{"formula": "wurtzite GaN", "sg": "P6₃mc, no. 186", "case": "Mn_Ga-V_Ga pair, ground-state configuration in each charge state", "xc": "HSE06 hybrid DFT", "remark": "the spin is unsure; not checked against measurements", "lowest principal value of the elastic dipole (positive if it expands the crystal) (charge +1, Fermi level at the valence band top) [eV]": -1.4, "middle principal value of the elastic dipole (positive if it expands the crystal) (charge +1, Fermi level at the valence band top) [eV]": 1.4, "highest principal value of the elastic dipole (positive if it expands the crystal) (charge +1, Fermi level at the valence band top) [eV]": 5.9}